DFT results

Formula; Space group; Functional; Remark; Alloy formation enthalpy from the P63/mmc parent compounds ScZnSn and ScCdSn [meV per atom]
Sc4Zn3CdSn4; Imm2, No. 44; rev-vdW-DF2; doubtful: it includes the strain energy of another functional's geometry; 7.580
Sc2ZnCdSn2; Amm2, No. 38; optPBE-vdW; doubtful: the cell and its end members may not have kept one structure; 16.07